## Ir-Rh-Ni-Al compound IrRh₂Ni₂Al₅ [P4/mmm]
PET-OMat-S (machine-learned potential) results
formation energy: -0.9 eV/atom

## ruthenium iron silicide (RuFeSi) [Cmcm]
r2SCAN meta-GGA results
remark: doubtful: it includes the strain energy of another functional's geometry
formation energy: -0.3 eV/atom

## Mg-Sc-Fe compound MgSc₃Fe₂ [P4/mmm]
r²SCAN-L results
remark: doubtful: it includes the strain energy of another functional's geometry
formation energy: -0.1 eV/atom

## Ni-Ga-Al compound Ni₂Ga₂Al [P3̄m1]
MACE-MPA-0 (machine-learned potential) results
formation energy: -0.5 eV/atom

## Pd10InHgSe2 [I4/mmm]
MS-B86bl results
remark: doubtful: it includes the strain energy of another functional's geometry
formation energy: -0.3 eV/atom

## Hf₂Ti₂Ni₄Si₃Ge [Cm]
DFT (PBEsol) results
formation energy: -0.8 eV/atom

## Mg2Pd4Pt2B [I4/mmm]
LAK results
remark: doubtful: it includes the strain energy of another functional's geometry
formation energy: -0.6 eV/atom

## Ta-V-Mo-Os compound Ta₃V₅Mo₄Os₄ [P4̄3m]
SevenNet-l3i5 (machine-learned potential) results
formation energy: -0.4 eV/atom

## mercury strontium zinc oxide (Hg₄Sr₃ZnO₈) [R3̄m]
r²SCAN+D3(BJ) results
formation energy: -1.6 eV/atom

## V2IrCo2 [P4/mbm]
PET-OMat-S (machine-learned potential) results
formation energy: -0.2 eV/atom

## Li-Ta-Co-Al compound LiTaCoAl [F4̄3m]
PET-OMat-S (machine-learned potential) results
formation energy: -0.3 eV/atom

## HfZrIBr₃Cl₂ [P1]
rev-vdW-DF2 results
formation energy: -1.6 eV/atom